Computed values

intermetallic NiRhSn4 (space group I4/mcm)
functional: r²SCAN
interband ε2 (0.5 eV): 50
interband ε2 (0.75 eV): 44
interband ε2 (1 eV): 35
interband ε2 (1.25 eV): 35
interband ε2 (1.5 eV): 32
interband ε2 (2 eV): 22